Within r2SCAN+rVV10, the reaction N-SiH2(NEt2)* + NH3 + NH3 → N-SiH2(NH2)* + HNEt2 + NH3 (co-reactant's ligand exchange; following N-H* + SiH2(NEt2)2 → N-SiH2(NEt2)* + HNEt2; the grafted Si is bonded to one NH of the surface) on β-Si3N4(0001) terminated with 6.0 NH2 and 6.0 NH groups per nm² (in-plane supercell area of 1.50 nm²) is found to have a length of the new Si-N bond in the product of 1.71 Å. Within r2SCAN+rVV10, the reaction O-SiMeCl2* + NH3 → O-SiMeCl(NH2)* + HCl (co-reactant's ligand exchange; following O-H* + SiMeCl3 → O-SiMeCl2* + HCl; the grafted Si is bonded to one O of the surface) on hydroxylated α-cristobalite SiO2(101) (single silanols, 4.9 OH/nm²) (in-plane supercell area of 1.63 nm²) is found to have a length of the new Si-N bond in the product of 1.72 Å and a length of the new H-O bond in the product of 0.99 Å.